When Al on Si's site next to Au on Si's site in diamond cubic Si (space group Fd-3m) (charge +1, spin 1/2, about Cs symmetry, nucleus: Si with 3 Si at 2.34 to 2.36 Å and 1 Al at 2.42 Å, 6.13 Å from the atom with the most spin) is calculated with PBEsol on HSE06 geometries, the spin density integrated over the atom's Voronoi cell is 0.037 electrons. When H in an interstitial position complexed with a C vacancy in zinc-blende SiC (3C polytype, charge 0, spin 1/2, about C2v symmetry, nucleus: Si with 3 C at 1.88 to 1.97 Å, 3.18 Å from the atom with the most spin, mean of 2 alike) is calculated with PBEsol on HSE06 geometries (remark: another electronic state than HSE06's), the spin density integrated over the atom's Voronoi cell is 0.016 electrons. When substitutional Cu on the Si site in quartz (SiO2) (space group P3221, #154) (charge -2, spin 1/2, about C2 symmetry, nucleus: Cu with 4 O at 1.87 to 1.93 Å, part of the defect and with the most spin) is calculated with PBEsol on HSE06 geometries, the spin density integrated over the atom's Voronoi cell is 0.672 electrons. When Si on Hf's site in monoclinic HfO2 (space group P21/c) (charge +1, spin 1/2, about C1 symmetry, nucleus: Hf with 7 O at 2.05 to 2.23 Å, 2.19 Å from the atom with the most spin) is calculated with PBEsol on HSE06 geometries, the spin density integrated over the atom's Voronoi cell is -0.004 electrons. When interstitial Au in β-Si3N4 (space group P63/m) (charge -2, spin 1/2, about Cs symmetry, nucleus: Si with 4 N at 1.78 to 1.89 Å and 1 Si at 2.47 Å, with the most spin, mean of 2 alike) is calculated with DD-PBE0 on HSE06 geometries (remark: this charge is never the stable one), the spin density integrated over the atom's Voronoi cell is 0.225 electrons.